First-principles data

Formula, Space group, Case, Functional, Remark, Result, experiment
Pb4Sn4S4Te3Se, Cm, -, r2SCAN, -, cell length a 28.11 Å; b 4.333 Å; lattice parameter c 7.761 Å; conventional unit cell angle β 94.36 °, -
As1 Mg1 Ni2 O6, R3, -, r2SCAN, -, cell length a 4.928 Å; lattice parameter c 13.53 Å, -
Ag1 Ca2 Cu2, C2/c, -, r2SCAN, -, cell length a 9.865 Å; b 5.632 Å; lattice parameter c 7.871 Å; crystal density 4.933 g/cm³; mean nearest-neighbor separation 2.720 Å; conventional unit cell angle β 104.0 °, -
RbKNaSb, F-43m, "P substituting for Sb, 1 in 8", r2SCAN, -, cell length a 8.139 Å; mean distance between the dopant and its 8 nearest neighbours 3.406 Å; change in average atomic volume -2.178 %, -
As1 B2 P1, Cm, "+1.2% in-plane biaxial strain, (10-10)-oriented (pseudocubic {211})", PBEsol, -, cell length a 5.675 Å; b 3.327 Å; lattice parameter c 5.751 Å, -
Ga2 Ni1 Pt1 Sr1, P4/nmm, -, r2SCAN, -, cell length a 4.337 Å; lattice parameter c 9.970 Å, -
τ-manganese aluminum, -, "Co substitutional on Mn (Co_Mn), 1 out of 16", r2SCAN, doubtful, cell length a 2.741 Å; lattice parameter c 3.534 Å; mean distance between the dopant and its 12 nearest neighbours 2.639 Å; change in average atomic volume -0.350 %, -
Mn1 Pd5 S1, P4/mmm, "Mg substitutional on Mn (Mg_Mn), 1 out of 4", r2SCAN, -, cell length a 3.937 Å; lattice parameter c 6.862 Å; mean distance between the dopant and its 12 nearest neighbours 2.794 Å; change in average atomic volume 0.096 %, -
As2 Ba3 O8, R-3m, "S substitutional on O (S_O) (2-fold site), 1 out of 16", r2SCAN, -, cell length a 5.798 Å; lattice parameter c 21.89 Å; average distance from the dopant atom to the nearest neighboring atom 2.105 Å; change in average atomic volume 3.166 %, -
Au1 Pt1 Rh1 Ti1, I-4m2, -, r2SCAN, -, cell length a 3.995 Å; lattice parameter c 7.649 Å; crystal density 14.77 g/cm³; mean nearest-neighbor separation 2.765 Å; separation of the closest pair of atoms 2.765 Å, -
AlB2-type MgB2, P6/mmm, -, r2SCAN, -, cell length a 3.071 Å; lattice parameter c 3.505 Å, "a = 3.084, c = 3.526 Å (polycrystal, undoped Fe-sheathed tape, minor MgO, XRD)"
scheelite-type strontium molybdate, I41/a, "Ti substitutional on Sr (Ti_Sr), 1 out of 8", HSE06, -, cell length a 5.400 Å; lattice parameter c 11.88 Å; mean distance between the dopant and its 8 nearest neighbours 2.504 Å; change in average atomic volume -2.230 %, -
WP2, Cmc21, "Li substituting for W, 8.33% Li", r2SCAN, -, cell length a 3.171 Å; b 11.23 Å; lattice parameter c 4.999 Å; mean distance between the dopant and its 7 nearest neighbours 2.532 Å; change in average atomic volume 0.364 %, -
Yb1 Zn11, I41/amd, "Ga substitutional on Zn (Ga_Zn) (site 1 of 3), 1 out of 22", r2SCAN, -, cell length a 10.47 Å; lattice parameter c 6.726 Å; mean distance between the dopant and its 12 nearest neighbours 2.821 Å; change in average atomic volume 0.635 %, -
C5 Ta4 V5 W1, P3m1, "B substitutional on C (B_C) (site 1 of 5), 20% B doping", r2SCAN, -, cell length a 3.014 Å; lattice parameter c 23.52 Å; mean distance between the dopant and its 6 nearest neighbours 2.133 Å; change in average atomic volume 0.872 %, -
zinc-blende gallium antimonide, -, "Sc substitutional on Ga (Sc_Ga), 1 out of 16", r2SCAN, -, cell length a 6.166 Å; mean distance between the dopant and its 4 nearest neighbours 2.814 Å; change in average atomic volume 1.699 %, -
Cd1 Mg5 S6, C2/m, -, HSE06, -, cell length a 6.425 Å; b 11.12 Å; lattice parameter c 6.423 Å; crystal density 3.272 g/cm³; mean nearest-neighbor separation 2.588 Å; conventional unit cell angle β 109.5 °, -
sodium tetrathiotantalate, I-42m, "Ca substitutional on Na (Ca_Na) (site 1 of 2), 1 out of 15", r2SCAN, -, cell length a 6.155 Å; lattice parameter c 11.85 Å; mean distance between the dopant and its 4 nearest neighbours 2.749 Å; change in average atomic volume -0.146 %, -
Au4InSn2, Pbam, -, r2SCAN, -, cell length a 7.647 Å; b 10.32 Å; lattice parameter c 4.044 Å, -
TaV3Ga2C2, P3m1, -, r2SCAN, -, cell length a 2.978 Å; lattice parameter c 12.96 Å; crystal density 8.297 g/cm³; mean nearest-neighbor separation 2.206 Å; separation of the closest pair of atoms 2.012 Å, -
neptunium monotelluride, Fm-3m, -, PBEsol, -, cell length a 6.099 Å, "a = 6.204 Å (NaCl type, 298 K)"
C1 Cr1 Hf1 N1, Cm, "Fe substitutional on Cr (Fe_Cr), 1 out of 8", r2SCAN, -, cell length a 5.445 Å; b 3.152 Å; lattice parameter c 5.261 Å; mean distance between the dopant and its 6 nearest neighbours 2.153 Å; change in average atomic volume -0.675 %, -
BaIr2Ga9, P6/mmm, -, r2SCAN, -, cell length a 8.130 Å; lattice parameter c 4.027 Å, -
CaPb2SnTe4, P2/m, "Ga substituting for Sn, 1 in 4", r2SCAN, -, cell length a 7.906 Å; b 4.537 Å; lattice parameter c 7.903 Å; mean distance between the dopant and its 6 nearest neighbours 3.136 Å; change in average atomic volume -1.207 %, -
tetragonal SRO, I4/mcm, "Sc substitutional on Ru (Sc_Ru), 1 out of 8", r2SCAN, -, cell length a 5.539 Å; lattice parameter c 7.989 Å; mean distance between the dopant and its 6 nearest neighbours 2.046 Å; change in average atomic volume 1.016 %, -
Nb2W2S7Te, Cm, "Ta substituting for Nb (6-fold site), 1 in 8", r²SCAN+D3(BJ), -, cell length a 25.98 Å; b 3.242 Å; lattice parameter c 5.723 Å; mean distance between the dopant and its 6 nearest neighbours 2.450 Å; change in average atomic volume 0.103 %, -
HPb2PF10, P-1, -, r²SCAN+rVV10, -, cell length a 4.528 Å; b 4.704 Å; lattice parameter c 8.715 Å, -
Cu3SbS4, P-43m, "Zn substituting for Cu, 1 in 12", r2SCAN, -, cell length a 5.394 Å; mean distance between the dopant and its 4 nearest neighbours 2.343 Å; change in average atomic volume 1.194 %, -
C1 O4 Si1, P21, "Ga substitutional on C (Ga_C), 1 out of 4", r2SCAN, -, cell length a 4.605 Å; b 4.682 Å; lattice parameter c 6.310 Å; mean distance between the dopant and its 4 nearest neighbours 1.839 Å; change in average atomic volume 15.14 %, -
D03 triiron aluminide, -, -, r2SCAN, -, cell length a 5.782 Å, a = 5.792 Å (BiF3 type (D03))
YAg5, F-43m, -, r2SCAN, -, cell length a 7.757 Å, -
Be3 Te4 Zn1, P-43m, "As substitutional on Te (As_Te), 1 out of 32", r2SCAN, -, cell length a 5.758 Å; mean distance between the dopant and its 4 nearest neighbours 2.277 Å; change in average atomic volume -0.916 %, -